Calculated properties

When a surface Ir atom (bonded to H and 9 Ir; 0.1 Å above the adsorbate-free surface's top heavy atom) beside reacted HBr (split into Br (on Ir) and H (on Ir)) on pristine Ir(111) (surface coverage 0.98 nm⁻²) is calculated with r2SCAN on r2SCAN+rVV10 geometries (remark: other products may be lower), the ground-state QTAIM charge of Ir is -0.03 e and the q_Bader(Ir) with the core hole (hole charge included) is -0.22 e.